Calculated properties

Crystal; Symmetry; Theory; Gd 5d partial density of states at the Fermi level per eV per Gd atom; Gd 4f partial density of states at the Fermi level per eV per Gd atom; Th 6d partial density of states at the Fermi level per eV per Th atom; Th 5f partial density of states at the Fermi level per eV per Th atom; Au 5d partial density of states at the Fermi level per eV per Au atom
Gd-Th-Au compound GdThAu2; Pmn2_1; r2SCAN meta-GGA; 0.94; 0.055; 1.13; 0.36; 0.073